First-principles data

amorphous InGaZnO4, O atom (bonded to 1 In and 2 Ga; 2.88 Å from the defect) at an O vacancy (charge +2; the missing O was bonded to 3 In and 1 Ga; nearest metals Ga at 2.2 Å, In at 2.2 Å, In at 2.3 Å, In at 2.6 Å and Ga at 3.4 Å); LAK on r²SCAN geometries (remark: such values missed their lab check; a learned potential made the glass); oxygen-17 quadrupolar coupling C_Q: 5.81 MHz